DFT results

Task: estimate the GGA-PBE result for CSi<sub>5</sub> (P3m1).
Answer: theoretical band gap 0.00 eV

Task: estimate the PET-OMAD-S (machine-learned potential) result for TaNb<sub>5</sub>N<sub>6</sub> (P-62m).
Answer: VRH shear modulus G 173.6 GPa, Young's modulus E in the Hill approximation 435.9 GPa, C<sub>11</sub> 509.3 GPa, C<sub>12</sub> 197.8 GPa, C<sub>13</sub> 181.9 GPa and C<sub>33</sub> 535.7 GPa

Task: estimate the GGA-PBEsol result for a Si<sub>3</sub>C(11-20) slab (R3m) (6.6 Å film).
Answer: surface energy per unit area 1.13 J/m2

Task: estimate the MACE-MPA-0 (machine-learned potential) result for SiGe3C2O2S2 (P1).
Answer: speed of sound (shear waves, polycrystal) 2.982 km/s and elastic Debye temperature θ<sub>D</sub> 379.3 K

Task: estimate the GGA-PBE result for ordered Mg<sub>0.5</sub>Zn<sub>0.5</sub>O (R-3m).
Answer: a-axis length 3.039 Å and c lattice constant 14.80 Å

Q: What does optB88-vdW give for the (110) surface of Ca3BN3 (P4/mmm) (10.1 Å film)?
A: The theoretical band gap is 0.90 eV.

Task: estimate the GGA-PBEsol result for a neutral O vacancy in ScAlO3 (R3c) (40-atom cell).
Answer: mean outward relaxation of the nearest neighbours around the defect -0.012 Å and largest host-atom relaxation distance 0.044 Å

Task: estimate the SevenNet-l3i5 (machine-learned potential) result for Br replacing S (Br<sub>S</sub>) (site 4 of 5) in TaSn<sub>2</sub>S<sub>5</sub>Se (P3m1) (1 in 20) (remark: doubtful: it includes the strain energy of another functional's geometry).
Answer: substitutional energy -0.34 eV

Task: estimate the HSE06@PBE result for a Si<sub>3</sub>Ge<sub>2</sub>C<sub>3</sub>(110) slab (Fmm2) (9.5 Å film).
Answer: valence band maximum below the vacuum level 4.99 eV

Q: What does r²SCAN+D3(BJ) give for a sheet of WMoS2Se2 (Cm) (1 layer)?
A: The electron affinity (EA) is 4.04 eV.

Task: estimate the GGA-PBEsol result for a neutral F vacancy (2-fold site) in TlAlF4 (I4/mcm) (24-atom cell).
Answer: mean outward relaxation of the nearest neighbours around the defect 0.007 Å and largest host-atom relaxation distance 0.132 Å

Q: What does GGA-PBE give for CoAu (P4/mmm)?
A: The calculated density is 14.57 g/cm^3, the ⟨d<sub>NN</sub>⟩ is 2.732 Å, the mean bond length at the Au site for 12-fold coordination is 2.743 Å and the mean bond length at the Co site for 12-fold coordination is 2.743 Å.